Calculated properties

HfCrFeAl in F-43m, no. 216 by PBEsol+DMFT → maximum dynamically screened moment of a d shell in the paramagnetic state 2.834 μB, max. instantaneous d moment 3.192 μB
H2MnSeO5 in C2/c, no. 15, Cu dopant on a Mn site (Cu_Mn), 1 out of 4 by PBEsol+DMFT (remark: not the ground state) → maximum dynamically screened moment of a d shell in the paramagnetic state 4.842 μB, max. instantaneous d moment 4.857 μB
Mn3Se4Te2 in P3m1, no. 156, P dopant on a Se site (P_Se) (site 3 of 4), 1 out of 16 by PBEsol+DMFT → maximum dynamically screened moment of a d shell in the paramagnetic state 3.276 μB, max. instantaneous d moment 3.492 μB
BaSr2FeSn2O9 in P-3m1, no. 164 by PBEsol+DMFT → maximum dynamically screened moment of a d shell in the paramagnetic state 3.882 μB, max. instantaneous d moment 4.023 μB
Ca2Ir3PtSi4 in C222, no. 21, Mn dopant on an Ir site (Mn_Ir) (4-fold site), 1 out of 9 by PBEsol+DMFT → maximum dynamically screened moment of a d shell in the paramagnetic state 2.582 μB, max. instantaneous d moment 3.010 μB
V5B2P in I4/mcm, no. 140, neutral P antisite on the vanadium site (P_V) (14-fold site), 32-site supercell by PBEsol+DMFT → maximum dynamically screened moment of a d shell in the paramagnetic state 0.108 μB, max. instantaneous d moment 1.823 μB
Nb3Rh in Fm-3m, (110) surface, 4.5 Å film by PBEsol+DMFT → maximum dynamically screened moment of a d shell in the paramagnetic state 0.122 μB, max. instantaneous d moment 1.756 μB, quasiparticle mass enhancement 1/Z 1.136
Zr2VFe3 in R-3m by PBEsol+DMFT → maximum dynamically screened moment of a d shell in the paramagnetic state 0.441 μB, max. instantaneous d moment 1.853 μB
cobalt phosphosulphide (CoPS) in Pca2_1, no. 29, Fe dopant on a Co site (Fe_Co), 1 out of 8 by PBEsol+DMFT → maximum dynamically screened moment of a d shell in the paramagnetic state 1.145 μB, max. instantaneous d moment 1.788 μB
BaCrS3(10-10) in P6_3/mmc, no. 194, 11.4-Å-thick slab by PBEsol+DMFT → maximum dynamically screened moment of a d shell in the paramagnetic state 2.098 μB, max. instantaneous d moment 2.610 μB
K2MnCl4Br2 in I4/mmm, no. 139 by PBEsol+DMFT → maximum dynamically screened moment of a d shell in the paramagnetic state 3.298 μB, max. instantaneous d moment 3.505 μB
CrPt6In in P4/mmm, no. 123 by PBEsol+DMFT → maximum dynamically screened moment of a d shell in the paramagnetic state 3.464 μB, max. instantaneous d moment 3.725 μB